Formula & Case & Theory & Remark & Result \\
\hline
amorphous InGaZnO_x (In/Ga/Zn molar ratio 10/1/1) & In atom (bonded to 5 O; to 6 O without the defect; 2.47 Å from the defect) at an O vacancy (charge +2; the missing O was bonded to 2 In and 1 Zn; nearest metals Zn at 1.7 Å, In at 2.5 Å, In at 2.6 Å, In at 3.4 Å and In at 3.5 Å) & LAK on r²SCAN geometries & such values missed their lab check, which had only other elements; a learned potential made the glass & QCC C_Q for In-115 166 MHz \\
GaN & substitutional calcium on the gallium site (Ca$_{\mathrm{Ga}}$), charge 0, spin 1/2, about Cs symmetry, nucleus: Ca with 4 N at 2.20 to 2.26 Å, part of the defect, 2.26 Å from the atom with the most spin & HSE & the isotropic part lacks core polarization & isotropic ⁴³Ca hyperfine coupling a -12.1 MHz; anisotropic ⁴³Ca hyperfine constant b (A∥ = a + 2b) -6.92 MHz \\